{"formula": "Mg_3 on the (101) surface of α-cristobalite SiO2 bearing 4.9 F atoms per nm²", "case": "lowest-energy isomer identified, without surface reaction", "xc": "DFT-PBEsol", "remark": "the same calculation in r2SCAN+rVV10 missed its lab check; the flat form isn't level", "cluster binding energy per atom vs. separated adatoms on the surface (positive = bound) [eV]": 0.21, "detachment energy of one atom to an isolated adatom [eV]": 0.49, "formation energy per metal atom (reference: bulk metal) [eV]": 1.45, "average binding energy per atom of the supported cluster, free-atom reference (positive = bound) [eV]": 0.27}